Simulation summary

rev-vdW-DF2//r2SCAN+rVV10 gives Hf(NMe2)4 adsorbed on fluorinated rutile SnO2(110), with 4.7 terminal F and 4.7 bridging F per nm² (coverage 0.78 per nm², intact) (remark: not checked against measurements; a lower structure may have been missed; depends on the slab's thickness; at best metastable, as a reacted form is lower in r2SCAN+rVV10) an adsorption energy (negative if bound) of -3.20 eV.
rev-vdW-DF2 gives an ordered monolayer of the amine C8H19N (R-NH2 → RNH2*, R = octyl) on unfunctionalized RuO2(110) (grafting density 3.4 molecules/nm², 2 per simulation cell) (remark: r2SCAN+rVV10's magnetism here may be an artefact; without spin, though the layer may be magnetic) a number of tail bonds in the gauche conformation of 0 per cell, an average number of molecule–surface bonds of 1 per molecule and an avg. bond length, adsorbate N to substrate Ru of 2.18 angstrom.
HSE06 hybrid DFT predicts that Ca on Si's site in 4H-SiC [P63mc] (4H polytype, charge +1, spin 3/2, on the quasi-cubic site of Si, about Cs symmetry, nucleus: C with 3 Si at 1.85 to 1.86 Å and 1 Ca at 2.25 Å, with the most spin, mean of 2 alike) (remark: a state with opposed spins is lower; the ground state is unsure) has a ¹³C Fermi contact term a of 17.2 MHz, an axial component b of the carbon-13 hyperfine tensor (A∥ = a + 2b) of 18.3 MHz, an atomic spin population (Voronoi partitioning) of 0.580 electrons, a s-projected spin magnetization within the atom's PAW sphere of 0.018 electrons and a l = 1 component of the spin population in the atom's PAW sphere of 0.306 electrons.
harmonic transition-state theory on rev-vdW-DF2 predicts that the bond scission step SiH3CH3* → SiH2CH3* + H* on the Ni/Si-terminated (111) facet of NiSi at an initial coverage of 6.9 Cl* per nm² (surface cell area 1.16 nm²) (remark: this method missed its lab check on clean surfaces' barriers; the saddle has no imaginary mode on a rigid slab; the surface itself rearranges; any barrier to entering the layer is left out) has a common logarithm of the reaction probability per surface collision from the gas phase at 300 °C, layer blocking not included of -3.8.
r2SCAN meta-GGA predicts that O trapped at a vacancy of Hf in HfB2 [P6/mmm] (O next to 1 B) has a lowest of the three local vibrational mode energies of O (host atoms fixed) of 57 meV, an intermediate ħω of the three localized O modes in a rigid host lattice of 58 meV and an energy of the highest of the three local vibrational modes of O in a frozen host lattice of 83 meV.
rev-vdW-DF2 predicts that SnSSe/ZrSe2 heterobilayer (top/bottom) in AbC/AcB stacking, upper layer S-Sn-Se bottom to top (atomic planes listed from the bottom, A/B/C for anions, layers strained to share one in-plane unit cell) (remark: not checked against measurements; rough, as the gap is nearly or fully closed; sensitive to the choice of valence shells) has an interlayer spacing d (between the facing atomic planes) of 2.942 angstrom.
HSE06 hybrid DFT gives a single F-for-O substitution in an amorphous oxide with cation composition In:Ga:Zn = 2:1:3 (site: O, original bond lengths: O–Zn 1.98 and 2.08 Å, O–In 2.17 and 2.22 Å) (remark: a learned potential made the glass; not checked against measurements; one site in one model) a Fermi level, counted upwards from the conduction band minimum, at which the ion takes two electrons and parts into a neutral O vacancy and a distant ion (charge +1) of 1.03 eV.
RPBE//rev-vdW-DF2 gives MoCl4 on a tetragonal MoSi2(110) surface terminated by both Mo and Si atoms (remark: the same calculation in rev-vdW-DF2 missed its lab check on binding energies) a harmonic-oscillator adsorption free energy at 10 Pa, 200 °C of -1.60 eV, a harmonic-oscillator adsorption free energy at 10 Pa, 300 °C of -1.31 eV and a harmonic-oscillator adsorption free energy at 10 Pa, 400 °C of -1.02 eV.